First-principles data

* isolated Rh⁰–Os⁰ atom pair, lowest electronic state found, relative to the separated-atom limit: scalar-relativistic CCSD(T) (remark: not checked against measurements) interaction energy (0.4 Å apart) 7722.4 eV
* isolated F⁰–Re⁰ atom pair, lowest electronic state found, relative to the separated-atom limit: scalar-relativistic PBE0 (remark: not checked against measurements; lacks spin-orbit coupling, which matters here) interaction energy (0.8 Å apart) 165.5 eV, interaction energy (0.9 Å apart) 95.63 eV, interaction energy (1 Å apart) 55.53 eV, interaction energy (1.1 Å apart) 31.52 eV, interaction energy (1.2 Å apart) 16.94 eV, interaction energy (1.3 Å apart) 8.221 eV
* isolated He⁰–Hg⁰ atom pair, lowest electronic state found, relative to the separated-atom limit: scalar-relativistic CCSD(T) (remark: not checked against measurements) interaction energy (0.35 Å apart) 735.1 eV, interaction energy (0.4 Å apart) 520.0 eV, interaction energy (0.45 Å apart) 375.1 eV, interaction energy (0.5 Å apart) 275.7 eV, interaction energy (0.6 Å apart) 157.0 eV, interaction energy (0.7 Å apart) 94.91 eV
* isolated Br⁰–Te⁰ atom pair, lowest electronic state found, relative to the separated-atom limit: scalar-relativistic CCSD(T) (remark: not checked against measurements) interaction energy (1.2 Å apart) 97.98 eV, interaction energy (1.3 Å apart) 66.18 eV, interaction energy (1.4 Å apart) 44.25 eV, interaction energy (1.5 Å apart) 29.00 eV, interaction energy (1.6 Å apart) 18.41 eV, interaction energy (1.8 Å apart) 6.171 eV
* an isolated pair of neutral S and V atoms, lowest electronic state found, relative to the separate atoms: scalar-relativistic Hartree-Fock (remark: not checked against measurements) interaction energy (0.2 Å apart) 7161.4 eV, interaction energy (0.25 Å apart) 4604.5 eV, interaction energy (0.3 Å apart) 3051.1 eV, interaction energy (0.35 Å apart) 2075.1 eV, interaction energy (0.4 Å apart) 1464.5 eV, interaction energy (0.45 Å apart) 1070.2 eV
* an isolated pair of neutral I and Au atoms, lowest electronic state found, relative to the separate atoms: scalar-relativistic CCSD(T) (remark: not checked against measurements) interaction energy (1.6 Å apart) 22.63 eV, interaction energy (1.8 Å apart) 7.440 eV, interaction energy (2 Å apart) 0.934 eV, interaction energy (2.2 Å apart) -1.650 eV, interaction energy (2.4 Å apart) -2.445 eV
* an isolated pair of neutral N and Sr atoms, lowest electronic state found, relative to the separate atoms: scalar-relativistic ωB97M-V (remark: not checked against measurements) interaction energy (1.6 Å apart) 0.825 eV, interaction energy (1.8 Å apart) -0.762 eV, interaction energy (2 Å apart) -1.029 eV
* an isolated pair of neutral K and Sn atoms, lowest electronic state found, relative to the separate atoms: scalar-relativistic MP2 (remark: not checked against measurements) interaction energy (0.7 Å apart) 585.8 eV, interaction energy (0.8 Å apart) 361.0 eV, interaction energy (0.9 Å apart) 234.3 eV, interaction energy (1 Å apart) 157.9 eV, interaction energy (1.1 Å apart) 108.7 eV, interaction energy (1.2 Å apart) 75.42 eV
* isolated Mo⁰–Pt⁰ atom pair, lowest electronic state found, relative to the separated-atom limit: scalar-relativistic LDA (remark: not checked against measurements; lacks spin-orbit coupling, which matters here) interaction energy (1.8 Å apart) -0.901 eV, interaction energy (2 Å apart) -4.066 eV, interaction energy (2.2 Å apart) -4.749 eV
* isolated As⁰–La⁰ atom pair, lowest electronic state found, relative to the separated-atom limit: scalar-relativistic MP2 (remark: not checked against measurements) interaction energy (0.4 Å apart) 5057.0 eV, interaction energy (0.45 Å apart) 3560.4 eV, interaction energy (0.5 Å apart) 2597.0 eV, interaction energy (0.6 Å apart) 1481.4 eV, interaction energy (0.7 Å apart) 888.3 eV, interaction energy (0.8 Å apart) 534.5 eV
* isolated Ne⁰–Xe⁰ atom pair, lowest electronic state found, relative to the separated-atom limit: scalar-relativistic Hartree-Fock (remark: the same calculation in r2SCAN missed its lab check on noble gases' repulsion below 80 eV) interaction energy (1.8 Å apart) 6.949 eV, interaction energy (2 Å apart) 3.764 eV, interaction energy (2.2 Å apart) 1.991 eV, interaction energy (2.4 Å apart) 1.036 eV, interaction energy (2.6 Å apart) 0.533 eV, interaction energy (2.8 Å apart) 0.271 eV
* isolated Co⁰–I⁰ atom pair, lowest electronic state found, relative to the separated-atom limit: scalar-relativistic LDA (remark: not checked against measurements) interaction energy (2.2 Å apart) -3.712 eV
* an isolated pair of neutral Ru and Ag atoms, lowest electronic state found, relative to the separate atoms: scalar-relativistic ωB97M-V (remark: not checked against measurements) interaction energy (0.35 Å apart) 8236.1 eV, interaction energy (0.4 Å apart) 5640.9 eV, interaction energy (0.45 Å apart) 4020.6 eV, interaction energy (0.5 Å apart) 2967.3 eV, interaction energy (0.6 Å apart) 1695.8 eV, interaction energy (0.7 Å apart) 981.6 eV
* an isolated pair of neutral Rh and Xe atoms, lowest electronic state found, relative to the separate atoms: scalar-relativistic Hartree-Fock (remark: not checked against measurements) interaction energy (1.4 Å apart) 52.76 eV, interaction energy (1.5 Å apart) 35.45 eV, interaction energy (1.6 Å apart) 24.11 eV, interaction energy (1.8 Å apart) 11.10 eV, interaction energy (2 Å apart) 5.364 eV, interaction energy (2.2 Å apart) 2.941 eV
* isolated Rb⁰–Mo⁰ atom pair, lowest electronic state found, relative to the separated-atom limit: scalar-relativistic Hartree-Fock (remark: not checked against measurements) interaction energy (1.4 Å apart) 44.06 eV, interaction energy (1.5 Å apart) 31.16 eV, interaction energy (1.6 Å apart) 22.05 eV, interaction energy (1.8 Å apart) 11.55 eV, interaction energy (2 Å apart) 6.480 eV, interaction energy (2.2 Å apart) 3.833 eV
* isolated In⁰–Bi⁰ atom pair, lowest electronic state found, relative to the separated-atom limit: scalar-relativistic CCSD(T) (remark: not checked against measurements; lacks spin-orbit coupling, which matters here) interaction energy (2 Å apart) 3.895 eV, interaction energy (2.2 Å apart) 0.934 eV, interaction energy (2.4 Å apart) -0.453 eV, interaction energy (2.6 Å apart) -1.058 eV